rev-vdW-DF2 run on W2SSe2Te (P3m1, No. 156), Br_Se center (site 2 of 2), 1 in 8 finished: substitution energy = 1.3 eV
r2SCAN meta-GGA run on Mg2CdZn2O5 (I-4m2, No. 119), Li_Cd center, 1 in 5 (remark: doubtful) finished: substitution energy = 0.3 eV
MACE-MPA-0 (machine-learned potential) run on NaScIn2Cl6 (R3), Mg substituting for In (site 2 of 2), 1 in 8 finished: substitution energy = -1.1 eV
BEEF-vdW run on CdHgTe2 (Pm, No. 6), In_Hg center (site 1 of 3), 1 in 6 (remark: doubtful) finished: substitution energy = -0.3 eV